## InGaZnO₄ in the amorphous state, O atom (neighbours Ga at 1.84 Å (which has 4 O), Ga at 1.88 Å (4 O), In at 2.29 Å (6 O), Zn at 2.39 Å (5 O); 3.27 Å from the defect) at interstitial H (charge -1; as H on metal; nearest metals Ga at 1.5 Å, Zn at 2.3 Å, Ga at 2.5 Å, Ga at 2.9 Å and Zn at 3.0 Å)
r²SCAN results
remark: such values missed their lab check; a learned potential made the glass; the structure isn't a minimum in HSE06; usually not the lowest form at this charge; the sign means little, as η is near 1
nuclear quadrupole coupling constant C_Q of ¹⁷O: -3.56 MHz
η_Q: 0.89